Simulation summary

Within PBEsol+SOC, orthorhombic LaAuZn₂Si in Imm2 is found to have a density of states within about 0.2 eV of the Fermi energy of 0.362 states/eV per atom.

Within HSE, monoclinic Ag₄Al in C2/m is found to have a density of states within about 0.2 eV of the Fermi energy of 0.249 states/eV per atom.

MgHfPd in P4/nmm was studied in BEEF-vdW, where its density of states within about 0.2 eV of the Fermi energy equals 0.564 states/eV per atom.

monoclinic Ta₆O in C2/m (at p = 10 GPa) was studied in BEEF-vdW, where its V/N equals 15.9 A^3/atom.

orthorhombic K₂TlPO₄ in Imm2 was studied in r²SCAN, where its cell length a equals 5.665 Å, its cell length b equals 8.071 Å, its c equals 6.025 Å, its density equals 4.551 g cm⁻³ and its mean nearest-neighbor separation equals 1.926 Å.

wurtzite magnesium telluride was studied in GGA-PBEsol (remark: without LO-TO splitting), where its highest optical phonon frequency at Γ equals 260 cm-1.

Within r²SCAN, MgOF in C2/m is found to have a V/N of 9.8 A^3/atom.

hexagonal dihafnium sulfide in P6₃/mmc (-1.2% uniaxial strain parallel to [112̄0]) was studied in SevenNet-l3i5 (machine-learned potential), where its softest optical mode frequency at q = 0 (negative if unstable) equals 49.12 cm-1.